Calculated properties

| crystal | symmetry | system | theory | remark | Fermi contact contribution to the ⁶³Cu hyperfine coupling [MHz] |
|---|---|---|---|---|---|
| alpha-quartz silica | P3_221 | defect pair of a copper interstitial defect and carbon replacing oxygen, charge +2, spin 1/2, about C1 symmetry, nucleus: Cu with 2 O at 1.86 to 1.89 Å and 1 C at 2.11 Å, part of the defect, 2.11 Å from the atom with the most spin | r2SCAN on HSE06 geometries | transition-metal guests' couplings missed their lab check; may be spin-contaminated; much of the isotropic part may be the PAW potential's error; the orbital term is left out, and may be large | 85.1 |
| baddeleyite-type hafnium oxide | - | defect pair of a copper interstitial defect and lutetium replacing hafnium, charge +1, spin 1/2, about C1 symmetry, nucleus: Cu with 4 O at 1.90 to 1.92 Å and 2 Hf at 2.55 Å, part of the defect and with the most spin | PBEsol on HSE06 geometries | transition-metal guests' couplings missed their lab check; much of the isotropic part may be the PAW potential's error; the orbital term is left out, and may be large | -239 |